formula	case	theory	remark	E_B(Ga 2p) − ⟨E_B(Ga 2p, defect-free film)⟩ [eV]
reduced-density amorphous InGaZnO4 (ρ = 4.75 g cm⁻³)	Ga atom (with a share of the trapped electrons; neighbours O at 1.84, 1.93 and 1.95 Å; nearest metal Zn at 2.40 Å; 3.74 Å from the defect) at an O vacancy holding one H (charge -1; as H on metal; the missing O was bonded to 1 Ga and 3 Zn; nearest metals Ga at 1.7 Å, Zn at 1.8 Å, Zn at 2.1 Å, Ga at 3.7 Å and In at 3.7 Å)	LAK ΔSCF on r²SCAN geometries	not checked against measurements; a learned potential made the glass; it may ionize in a larger cell; metals trap two of the electrons, and in HSE06 such forms are almost never as stable as charge +1; without the cell's charged background, about 0.2 eV higher per unit of positive charge	-0.97
amorphous Ga2O3	Ga atom (with a share of the trapped electrons; neighbours O at 1.88, 1.91 and 1.95 Å; nearest metal Ga at 2.44 Å; 3.81 Å from the defect) at interstitial H (charge -1; as a hydroxyl; nearest metals Ga at 2.4 Å, Ga at 2.5 Å, Ga at 2.5 Å, Ga at 2.6 Å and Ga at 2.7 Å)	r²SCAN ΔSCF	not checked against measurements; a learned potential made the glass; metals trap two of the electrons, and in HSE06 such forms are almost never as stable as charge +1; includes a lasting rearrangement of the glass; without the cell's charged background, about 0.2 eV higher per unit of positive charge	-0.30